First-principles data

Crystal	Case	Theory	Remark	C_Q(¹⁷O) [MHz]
amorphous In-Ga-Zn oxide (In:Ga:Zn = 5:1:3)	O atom (bonded to 2 In and 1 Ga at 1.88 to 2.21 Å), defect-free, quenched sample 2	r2SCAN with semicore states	such values missed their lab check; a learned potential made the glass	4.19